Simulation summary

Task: estimate the PBEsol result for ordered Ge0.5Sn0.5S2 in I-4, tetragonal.
Answer: ΘD (elastic) 192.1 K